Computed values

gas-phase dissociative ionization e⁻ + MgCpCl → MgCp + Cl⁺ + 2 e⁻
functional: CCSD(T)//ωB97X-D3(BJ)
remark: not checked against measurements
thermochemical threshold energy at 0 K: 17.77 eV

c-CeO2(111) (fluorite, Fm-3m, free-standing slab, 6 cation layers), 1 Hf_Ce in a bare 1×2 cell of 102 Å², dopants in the first subsurface cation layer
functional: r²SCAN on r²SCAN+rVV10 geometries
remark: not checked against measurements
solution energy (taking up monoclinic HfO2 and giving off fluorite CeO2): 0.747 eV per Hf
change on doping in the vacuum-level step (face near the dopants minus far face): 0.00 eV

monoclinic ZrO2 [P21/c], titanium–lanthanum defect pair (TiZr–LaZr), charge 0, spin 1/2, about C1 symmetry, nucleus: O with 3 Zr at 2.06 to 2.14 Å, 2.68 Å from the atom with the most spin
functional: PBEsol on HSE06 geometries
remark: a lower, rearranged state exists
isotropic ¹⁷O hyperfine coupling a: -4.08 MHz
axial ¹⁷O hyperfine coupling b (A∥ = a + 2b): -6.23 MHz
net spin on the atom (in its Voronoi cell): 0.038 electrons

amorphous gallium zinc oxide with an atomic Ga:Zn ratio of 1:2, O atom (bonded to 1 Ga and 2 Zn at 1.81 to 1.95 Å), defect-free quenched configuration #3
functional: r²SCAN with semicore states
remark: such values missed their lab check; a learned potential made the glass
quadrupole coupling C_Q of ¹⁷O: 5.44 MHz

hafnium zirconium oxide (HfZrO4) [Pc], oxygen divacancy (VO–VO), first O site with 2 Hf and 1 Zr neighbours (average 2.11 Å), second O site with 2 Hf and 2 Zr neighbours (average 2.19 Å), total moment 1 μB in the +3 charge state and 0 μB in the +2 state, +3 state in a metastable structure
functional: DD-r²SCAN + one-dimensional multiphonon theory with HSE06 coupling
remark: one charge is never the lowest (negative U); the pair isn't bound at some charges; from an extrapolated curve; other routes probably dominate; such values missed their lab check badly, and real capture can be far faster
direct multiphonon capture cross-section at 300 K (electron capture at charge +3): 8.9e-19 cm²

heavily doped Ge (Fd-3m) with Be substituting for 0.781% of the host atoms (3.4×10²⁰ cm⁻³), neutral dopants arranged periodically, fixed undoped r2SCAN cell, without spin-orbit interaction, E_c evaluated at L
functional: TASK on r²SCAN geometries
remark: not checked against measurements
number of free holes per dopant: 2

sapphire (Al2O3), zinc–calcium defect pair (ZnAl–CaAl), most favourable atomic arrangement for each defect charge
functional: HSE06
remark: not checked against measurements
change in formation energy at a hydrostatic volume change of -1.5% (charge 0): 446 meV
change in formation energy at a hydrostatic volume change of +1.5% (charge 0): -448 meV
change in formation energy at -2% biaxial strain in the (001) plane (charge 0): 959 meV
change in formation energy at +2% biaxial strain in the (001) plane (charge 0): -996 meV
change in formation energy at -1% strain under uniaxial stress along [100] in the most favourable orientation (charge 0): 120 meV
change in formation energy at +1% strain under uniaxial stress along [100] in the most favourable orientation (charge 0): -250 meV

rock-salt MgO with 8 Be for Mg in 16 formula units, one quasi-random cell, stress-free, space group P1, pseudocubic axes a ≤ b ≤ c
functional: LDA
remark: the same calculation in r2SCAN+rVV10 missed its lab check; the rock-salt cell is probably only metastable; the rock-salt cell is far from its ideal form
soft-mode frequency along c: 186 cm-1
soft-mode share of the ionic permittivity along a: 0.13
soft-mode share of the ionic permittivity along c: 0.14